Calculated properties

formula  case  functional  remark  stable charge with the Fermi level at the VBM of amorphous InGa3Zn2O8 [e]  stable charge with the Fermi level at the CBM of amorphous InGa3Zn2O8 [e]
V_O + NH complex near the a-HfO2/a-InGa3Zn2O8 interface  z = 0.2 Å into amorphous HfO2, with z = 0 at interface 1  TASK  one site in one model; shallow levels aren't counted; the passivant doesn't stay bonded at the defect; includes a wider rearrangement of the stack  4  0.00
Ge_Ga + H near the interface of amorphous Al2O3 on amorphous InGa3Zn2O8  z = 2.1 Å into amorphous InGa3Zn2O8, with z = 0 at interface 1  HISS  one site in one model; shallow levels aren't counted; includes a wider rearrangement of the stack  2  0.00